Calculated properties

compound & symmetry & system & functional & result \\
\hline
Ga2BN2P & Imm2 & - & HISS & calculated lowest direct band-gap energy E$_{dir}$ 2.966 eV \\
AgZn$_{2}$AlSe$_{4}$ & I$\bar{4}$2m & (100) surface, slab thickness = 5.8 Å & HISS & calculated lowest direct band-gap energy E$_{dir}$ 2.655 eV \\
SbTeBr & P3m1 & 2D sheet, layer count 1 & HSE12 & calculated lowest direct band-gap energy E$_{dir}$ 2.576 eV; directionally averaged hole effective mass (harmonic mean) 0.726 mₑ \\
IrPTe & P21/c & (001) surface, 12.1 Å film & N12-SX & calculated lowest direct band-gap energy E$_{dir}$ 0.760 eV \\